| Crystal | Space group | Case | Theory | Calculated bandgap [eV] |
|---|---|---|---|---|
| Sc-Ta-Ru compound ScTa2Ru | No. 71 | (0 1 0)-oriented surface, film 9.0 angstroms in thickness | HISS | 0.00 |